Simulation summary

wurtzite Al0.67Sc0.33N with Ca on 4.17% of the cation sites and Si on 4.17% of the cation sites, stress-free, one quasi-random Al28Sc16Si2Ca2N48 cell
functional: DFT-LDA
remark: the same calculation in r2SCAN+rVV10 missed its lab check
ε$_∞$,⊥: 5.43
extraordinary component of the high-frequency dielectric tensor, E ∥ c: 5.69

wurtzite ZnO with In on 4.17% of the cation sites and compensating vacancies on 2.08% of the cation sites, stress-free, one quasi-random Zn45In2O48 cell
functional: DFT (PBEsol)
remark: the same calculation in r2SCAN+rVV10 missed its lab check; the gap is narrow, which makes responses unsure
ε$_∞$,⊥: 5.47
extraordinary component of the high-frequency dielectric tensor, E ∥ c: 5.45

wurtzite-structure AlN with 16.7% of its cation sites occupied by B, (0001) film, +2% epitaxial strain, one Al$_{40}$B$_8$N$_{48}$ SQS supercell
functional: DFT-LDA
remark: the same calculation in r2SCAN+rVV10 missed its lab check
ε$_∞$,⊥: 4.66
extraordinary component of the high-frequency dielectric tensor, E ∥ c: 4.80

wurtzite-structure AlN with 8.33% of its cation sites occupied by La, (0001) film, +1% epitaxial strain, one Al$_{44}$La$_4$N$_{48}$ SQS supercell
functional: DFT (PBEsol)
remark: the same calculation in r2SCAN+rVV10 missed its lab check
ε$_∞$,⊥: 5.12
extraordinary component of the high-frequency dielectric tensor, E ∥ c: 5.28

Zn and Mo co-doped wurtzite GaN (12.5% and 4.17% of cation sites, respectively), cell and ions relaxed to zero stress, single Ga$_{40}$Zn$_6$Mo$_2$N$_{48}$ SQS cell
functional: hybrid DFT (HSE06)
remark: the same calculation in r2SCAN+rVV10 missed its lab check
ε$_∞$,⊥: 5.49
extraordinary component of the high-frequency dielectric tensor, E ∥ c: 5.72

wurtzite-structure AlN with 33.3% of its cation sites occupied by In, cell and ions relaxed to zero stress, single Al$_{32}$In$_{16}$N$_{48}$ SQS cell
functional: r2SCAN+rVV10
remark: this method missed its lab check
ε$_∞$,⊥: 5.01
extraordinary component of the high-frequency dielectric tensor, E ∥ c: 5.23

wurtzite GaN with Sc on 4.17% of the cation sites, stress-free, one quasi-random Ga46Sc2N48 cell
functional: DFT (r2SCAN)
remark: the same calculation in r2SCAN+rVV10 missed its lab check
ε$_∞$,⊥: 5.43
extraordinary component of the high-frequency dielectric tensor, E ∥ c: 5.59

wurtzite GaN with Mg on 4.17% of the cation sites and Si on 4.17% of the cation sites, stress-free, one quasi-random Ga44Mg2Si2N48 cell
functional: DFT (PBEsol)
remark: the same calculation in r2SCAN+rVV10 missed its lab check
ε$_∞$,⊥: 5.73
extraordinary component of the high-frequency dielectric tensor, E ∥ c: 5.92

Mg and Sn co-doped wurtzite AlN (12.5% and 12.5% of cation sites, respectively), cell and ions relaxed to zero stress, single Al$_{36}$Mg$_6$Sn$_6$N$_{48}$ SQS cell
functional: DFT-LDA
remark: the same calculation in r2SCAN+rVV10 missed its lab check
ε$_∞$,⊥: 4.89
extraordinary component of the high-frequency dielectric tensor, E ∥ c: 5.20

magnesium-doped wurtzite ZnO (50% of cation sites) with dopants only in alternate basal planes, supercell of Zn$_{24}$Mg$_{24}$O$_{48}$, σ$_{ij}$ = 0 for all components
functional: DFT (PBEsol)
remark: the same calculation in r2SCAN+rVV10 missed its lab check
ε$_∞$,⊥: 3.86
extraordinary component of the high-frequency dielectric tensor, E ∥ c: 3.81

wurtzite-structure Al$_{0.75}$Sc$_{0.25}$N with 16.7% of its cation sites occupied by La, (0001) film, +2% epitaxial strain, one Al$_{28}$Sc$_{12}$La$_8$N$_{48}$ SQS supercell
functional: DFT (r2SCAN)
remark: the same calculation in r2SCAN+rVV10 missed its lab check
ε$_∞$,⊥: 5.66
extraordinary component of the high-frequency dielectric tensor, E ∥ c: 5.77

wurtzite AlN with Zn on 16.7% of the cation sites and Si on 16.7% of the cation sites, (0001) film at +2% biaxial strain, one quasi-random Al32Zn8Si8N48 cell
functional: DFT (r2SCAN)
remark: the same calculation in r2SCAN+rVV10 missed its lab check
ε$_∞$,⊥: 4.52
extraordinary component of the high-frequency dielectric tensor, E ∥ c: 4.64

wurtzite-structure AlN with 25% of its cation sites occupied by La, cell and ions relaxed to zero stress, single Al$_{36}$La$_{12}$N$_{48}$ SQS cell
functional: r2SCAN+rVV10
remark: this method missed its lab check
ε$_∞$,⊥: 5.59
extraordinary component of the high-frequency dielectric tensor, E ∥ c: 5.63

Sr and Hf co-doped wurtzite AlN (4.17% and 4.17% of cation sites, respectively), cell and ions relaxed to zero stress, single Al$_{44}$Sr$_2$Hf$_2$N$_{48}$ SQS cell
functional: hybrid DFT (HSE06)
remark: the same calculation in r2SCAN+rVV10 missed its lab check
ε$_∞$,⊥: 4.34
extraordinary component of the high-frequency dielectric tensor, E ∥ c: 4.53

wurtzite-structure ZnO with 8.33% of its cation sites occupied by Be, (0001) film, -3% epitaxial strain, one Zn$_{44}$Be$_4$O$_{48}$ SQS supercell
functional: DFT-LDA
remark: the same calculation in r2SCAN+rVV10 missed its lab check
ε$_∞$,⊥: 4.64
extraordinary component of the high-frequency dielectric tensor, E ∥ c: 4.88

wurtzite-structure Ga$_{0.75}$Sc$_{0.25}$N with 12.5% of its cation sites occupied by Y, cell and ions relaxed to zero stress, single Ga$_{30}$Sc$_{12}$Y$_6$N$_{48}$ SQS cell
functional: DFT (r2SCAN)
remark: the same calculation in r2SCAN+rVV10 missed its lab check
ε$_∞$,⊥: 5.86
extraordinary component of the high-frequency dielectric tensor, E ∥ c: 6.03